Simulation summary

Task: estimate the RPBE ΔSCF on r2SCAN+rVV10 geometries result for a surface Mo atom (bonded to 10 Mo, and to Cl of the adsorbate; level with the adsorbate-free surface's top heavy atom; one of 8 alike) beside the adsorbed product of the step WCl4* → WCl3* + Cl* (earlier: WCl5 dissociates at its bond to Cl) on bare (110)-oriented molybdenum surface (coverage = 0.89/nm2) (remark: its lab check passed, but had no case like this; the product may have lower forms).
Answer: Mo 3d5/2 BE (vs. E_F, one-point calibration to experiment) 227.70 eV and Mo 3d5/2 chemical shift referenced to the substrate's own Mo 3d5/2 line -0.19 eV